{"compound": "Tl2SbBi", "space_group": "P4/mmm", "method": "DFT (LDA)", "formation energy [eV/atom]": 0.04}
{"compound": "ordered SnS1.5Se0.5", "space_group": "P3m1", "method": "optB88-vdW", "atomic volume [A^3/atom]": 24.6}
{"compound": "ordered Hf0.5Ti0.5S2", "space_group": "P2_1/m", "method": "DFT-PBE", "electron effective mass m* [m_e]": 0.46}
{"compound": "Sc3NO3", "space_group": "R-3m", "method": "PBEsol+U", "calculated bandgap [eV]": 1.83}
{"compound": "ordered GaTe0.5Se0.5", "space_group": "P-6m2", "system": "at 2 gigapascals", "method": "PBE+D3(BJ)", "remark": "without LO-TO splitting", "ω_max(Γ) [cm⁻¹]": 303}
{"compound": "Mg2Cd2Zn3O7", "space_group": "R3m", "system": "-2.4% biaxial strain in the (0001) plane", "method": "DFT-PBE", "remark": "doubtful: the gap is so narrow that the bands may be crossed or inverted", "calculated minimum direct energy gap [eV]": 0.018}
{"compound": "B3 zinc monoxide", "system": "+3.6% [001]/[110] shear strain", "method": "DFT-PBE", "direction-averaged hole mass mh (harmonic mean) [m_e]": 0.423, "experiment": "unstrained ZnO (wurtzite, P63mc): hole mass 0.59 m_e"}
{"compound": "CdCo2O3", "space_group": "P2_1/m", "method": "PBE+U", "atomic volume [A^3/atom]": 15.3}
{"compound": "ordered Si0.25Ge0.75O2", "space_group": "P3m1", "method": "DFT-PBE", "atomic volume [A^3/atom]": 20.7}
{"compound": "AgFeO2 (silver iron oxide)", "space_group": "C2/m", "method": "DFT-PBEsol", "formation energy [eV/atom]": -0.82}
{"compound": "defect chalcopyrite cadmium gallium telluride", "method": "DFT-PBEsol", "remark": "doubtful", "low-frequency dielectric constant": 13.3}
{"compound": "Ca3In", "space_group": "Fm-3m", "system": "+1.5% biaxial strain in the (111) plane, other dimensions held", "method": "DFT-PBEsol", "remark": "without LO-TO splitting", "ω_max(Γ) [cm⁻¹]": 184}
{"compound": "ordered SbAl0.5Ga0.5N2", "space_group": "Pm", "method": "vdW-DF-cx", "remark": "doubtful: it includes the strain energy of another functional's geometry", "formation energy [eV/atom]": -0.20}
{"compound": "LaInGa", "space_group": "P-6m2", "system": "+1.5% biaxial strain in the (10-10) plane, other dimensions held", "method": "DFT-PBEsol", "average nearest-neighbor distance ⟨dNN⟩ [angstrom]": 2.881, "shortest In nearest-neighbour distance [angstrom]": 2.615, "longest In–neighbour distance in the first coordination sphere [angstrom]": 2.628}
{"compound": "Pb2FeTaO6 (lead ferrotantalate)", "space_group": "P4/mmm", "system": "(001) biaxial strain, ε∥ = +2.4%, ε⊥ = 0", "method": "hybrid DFT (HSE06)", "remark": "not the ground state", "total magnetic moment per atom [Bohr magnetons per atom]": 0.50}
{"compound": "Sn2ZrPtS4Se4", "system": "two-dimensional (2D) nanosheet, uniaxial strain of +3% in the sheet plane, transverse to the shortest primitive vector", "method": "optB86b-vdW", "EA [eV]": 5.51}
{"compound": "TiSiO4 (titanium orthosilicate)", "space_group": "P-6m2", "system": "ε_[11-20] = -0.5%, uniaxial", "method": "DFT-PBE", "remark": "without LO-TO splitting", "ω_max(Γ) [cm⁻¹]": 1166}
{"compound": "cubic perovskite lithium metaniobate", "method": "DFT (r2SCAN)", "calculated minimum direct energy gap [eV]": 2.954, "experiment": "LiNbO3 (R3c): smallest direct gap 4.3 eV (single crystal, 298 K, direct transition)"}
{"compound": "CdF2 (cadmium difluoride)", "space_group": "P3_121", "method": "DFT-PBE", "average ε∞": 3.043, "zero-frequency electronic refractive index (directional average)": 1.744, "optical anisotropy Δn (ne − no)": 0.003, "experiment": "CdF2 (Fm-3m): refractive index 1.53 (at 5500 nm); CdF2 (fluorite, Fm-3m): electronic permittivity 2.4"}
{"compound": "PtAuSn6Bi2", "space_group": "C2", "method": "r2SCAN+rVV10", "formation energy [eV/atom]": -0.09}
{"compound": "ZrW2MoN4", "space_group": "P2/m", "system": "-1% biaxial strain in the (001) plane", "method": "DFT-PBEsol", "longest Zr–neighbour distance in the first coordination sphere [angstrom]": 2.243, "strain perpendicular to the (001) plane [%]": 0.498}
{"compound": "CdO", "space_group": "F-43m", "system": "+2% biaxial strain in the (110) plane", "method": "DFT-PBEsol", "ΔE vs. the undeformed cell [meV atom⁻¹]": 4.395, "average in-plane stress (tensile positive) [GPa]": 2.354}
{"compound": "Cs2V2Sb2O7", "space_group": "P-3m1", "method": "DFT (r2SCAN)", "largest single-site spin moment (m_max) [μB]": 1.740}
{"compound": "La4InSnSi4", "space_group": "P4/m", "system": "on the lattice of La4InSnGe4", "method": "SevenNet-0 (machine-learned potential)", "Hill shear modulus [GPa]": 19.18, "Hill Young's modulus EH [GPa]": 51.26, "elastic stiffness c11 [GPa]": 61.71, "elastic stiffness c12 [GPa]": 41.41, "elastic stiffness c13 [GPa]": 45.55, "elastic stiffness c33 [GPa]": 92.81}